Simulation summary

| Formula | Space group | Functional | Result | experiment |
|---|---|---|---|---|
| Ca2SnO4 | Pbam | r²SCAN | density 4.79 g/cm³; energy above competing phases -28 meV/atom; cohesive energy 5.40 eV/atom | - |
| Sc4AlN3 | P63/mmc, No. 194 | r²SCAN | density 3.76 g/cm³; energy above competing phases 38 meV/atom; cohesive energy 5.99 eV/atom; states at Fermi level 0.25 per eV per atom | - |
| La2GaN3 | C2/c, No. 15 | r²SCAN | density 6.92 g/cm³; energy above competing phases -26 meV/atom; cohesive energy 5.44 eV/atom | La2GaN3 (phase not stated): density 6.97 g/cm³ (167 K, calculated from X-ray cell) |
| La4Bi2O | I4/mmm, No. 139 | r2SCAN+rVV10 | density 7.90 g/cm³; energy above competing phases 82 meV/atom; cohesive energy 5.16 eV/atom; states at Fermi level 0.64 per eV per atom | - |
| Pt2MnAl | I4/mmm | r²SCAN | density 13.37 g/cm³; energy above competing phases 54 meV/atom; cohesive energy 5.42 eV/atom; states at Fermi level 0.26 per eV per atom | - |
| CaMgBi | I4/mmm, No. 139 | r2SCAN+rVV10 | density 5.43 g/cm³; energy above competing phases 22 meV/atom; cohesive energy 2.92 eV/atom; states at Fermi level 0.19 per eV per atom | - |
| MgPtGa4 | Cmcm, No. 63 | r2SCAN+rVV10 | density 7.96 g/cm³; energy above competing phases 43 meV/atom; cohesive energy 3.72 eV/atom; states at Fermi level 0.25 per eV per atom | - |
| Sr2Cu6P5 | I4/mmm, No. 139 | r²SCAN | density 5.75 g/cm³; energy above competing phases 13 meV/atom; cohesive energy 3.91 eV/atom; states at Fermi level 0.19 per eV per atom | - |
| GePo2O6 | P21/c, No. 14 | r²SCAN | density 7.48 g/cm³; energy above competing phases 54 meV/atom; cohesive energy 4.05 eV/atom | - |
| spinel Na2WO4 | - | r²SCAN | density 5.20 g/cm³; energy above competing phases -78 meV/atom; cohesive energy 5.41 eV/atom | - |
| Ni5Zn2Sb | I4/mmm, No. 139 | r²SCAN | density 9.38 g/cm³; energy above competing phases 27 meV/atom; cohesive energy 3.76 eV/atom; states at Fermi level 0.52 per eV per atom | - |
| RbNb4HO5 | P4/mmm, No. 123 | r²SCAN | density 6.23 g/cm³; energy above competing phases -11 meV/atom; cohesive energy 6.03 eV/atom; states at Fermi level 0.17 per eV per atom | - |